| compound | symmetry | theory | result |
|---|---|---|---|
| ZnSn2O5 | Cmcm, orthorhombic | r2SCAN | shear modulus 58 GPa; Young's modulus 155 GPa |
| TcAl | P4/mmm, tetragonal | r2SCAN | shear modulus 87 GPa |
| Ca2MgPd2 | Immm, orthorhombic | r2SCAN | shear modulus 26 GPa; Young's modulus 68 GPa |
| ordered In0.5Ga1.5O3 | P-1, triclinic | r2SCAN | shear modulus 70 GPa; Young's modulus 184 GPa |
| lithium tungsten oxide-IV | - | r2SCAN | shear modulus 31 GPa; Young's modulus 82 GPa |
| Ca2NiAlO5 | Ima2, orthorhombic | r2SCAN | shear modulus 67 GPa; Young's modulus 175 GPa |
| V2OsC | P63/mmc, hexagonal | r2SCAN | shear modulus 144 GPa; Young's modulus 373 GPa |
| lithium borohydride monoammoniate | P212121, orthorhombic | r2SCAN+rVV10 | shear modulus 3 GPa; Young's modulus 9 GPa |